Computed values

dissociation step AlH(CH3)2(ad) → AlH(CH3)(ad) + CH3(ad) on Al/Sc-terminated Al3Sc(111) precovered with 10.3 × 10¹⁴ Sc atoms/cm², in-plane cell area 1.16 nm² by harmonic transition-state theory on r2SCAN+rVV10//rev-vdW-DF2 (remark: the same calculation in rev-vdW-DF2 missed its lab check on clean surfaces' barriers; the program warned about an electronic state; further bonds break past the saddle) -> base-10 logarithm of the reactive sticking coefficient at 300 °C 0.0
a shorted capacitor of polar (Pca21) HfO2 (111) between Ru(0001) electrodes, 6 cation planes thick, hcp Ru strained to fit the film, abrupt single-domain model, polarization counted from cubic fluorite, with 1 O added for each outermost cation at its top interface, polarized away from the top interface by TASK on r2SCAN+rVV10 geometries (remark: not checked against measurements) -> change in the top electron barrier on going from the stoichiometric to the off-stoichiometric interface 1.04 eV
the fourth transition state in the aqueous cleavage of the Si-N bond of Si(NH2)2(OH)-N(SiH3)2 (a cluster model of silicon nitride) by H2F3⁻, 3 further explicit waters, etchant at 1 mol/L, associative path; at this point: H transfer by B3LYP-D4/C-PCM -> Si-N bond distance (bond to the leaving group) 1.938 Å, imaginary-mode frequency νi (magnitude) 433 cm^-1
Br-passivated Si(001)-(2×1), neutral Te atom on Si's site, A = 2.36 nm² per surface cell by HSE06-D3(BJ)//r2SCAN+rVV10 (remark: r2SCAN+rVV10 missed its lab check; includes a rearrangement of the surface; its electronic state is in doubt) -> third-layer segregation energy under a dimer row, referenced to the ninth layer, negative if favourable -0.30 eV
hydroxylated (001) surface of monoclinic HfO2 with 7.6 bridging OH groups per nm², band of the bend of OH bonded to two Hf and Mo (the lower in wavenumber of 2 such; one mode per cell) at the reacting site after the step O-H* + MoO2Cl2 → O-MoO2Cl* + HCl, in-plane cell area of 1.1 nm² by r2SCAN+rVV10 (remark: such values missed their lab check in r2SCAN+rVV10; the product may have lower forms; less sure, as it couples to atoms that were held) -> ν̃_harm 601 cm^-1
monoclinic Ga2O3, H–Li complex (H_i–Li_Ga), charge 0, spin 1/2, on the Ga site with 4 O at a mean 1.84 Å, about C1 symmetry, nucleus: Ga with 6 O at 1.92 to 2.08 Å, 2.0 Å from the atom with the most spin by DD-PBE0 on HSE06 geometries (remark: the sign means little, as η is near 1) -> ⁶⁹Ga nuclear quadrupole coupling eQV_zz/h 9.55 MHz
alpha-Al2O3 (R-3c), Cu–Ga complex (Cu_i–Ga_Al), charge +3, spin 1, about C1 symmetry, nucleus: Ga with 6 O at 1.85 to 2.20 Å, part of the defect, 3.78 Å from the atom with the most spin by HSE -> ⁶⁹Ga nuclear quadrupole coupling eQV_zz/h 17.6 MHz, η 0.63, local spin population from Voronoi analysis 0.002 electrons, d-orbital spin population in the atom's PAW sphere 0.002 electrons
bulk LaCl3 (P63/m), etch reaction LaCl3(s) + 2 NMe3(g) → LaCl3(NMe3)2(g) by RPBE//r2SCAN+rVV10 (remark: only r2SCAN+rVV10 has a lab check's verdict) -> ΔE_overall per atom removed -0.13 eV